First-principles data

SrPuO₄ (space group C2/m, monoclinic)
functional: DFT-r2SCAN
first moment of the normalized strontium partial phonon density of states: 154 cm-1
first moment of the normalized plutonium partial phonon density of states: 152 cm-1
first moment of the normalized oxygen partial phonon density of states: 394 cm-1

Zr2Pd2CuAgIn2 (space group P-4m2)
functional: DFT-r2SCAN
bulk resistivity at room temperature: 34.0 μΩ·cm